Computed values

V_O near the orthorhombic HfO2(100)/amorphous SiO2 interface, o-HfO2, d = 1.8 Å from interface 1, 3 Hf neighbours / r2SCAN (remark: one site in one model; shallow levels aren't counted; the defect moves or rebonds away from this site) / favoured charge state with the Fermi level at the valence band edge of orthorhombic HfO2: 2 e / lowest-formation-energy charge state at the CBM of orthorhombic HfO2: -2 e
surface-hydroxylated α-Al2O3(0001) with bridge-bonded OH at an areal density of 15.3 nm⁻², gain peak (mostly the O-H stretch of weakly hydrogen-bonded OH bonded to two Al; the lower in wavenumber of 2 such) in the infrared difference spectrum (after less before, reacting groups only, field normal to the surface, 20 cm-1 line width) of the step O-H* + HfBr4 → O-HfBr3* + HBr, 1.4 nm² surface cell / r²SCAN+rVV10 (remark: not checked against measurements; the product may have lower forms) / per-cell gain in infrared absorption intensity, given as that of one equally tall line: 130 km/mol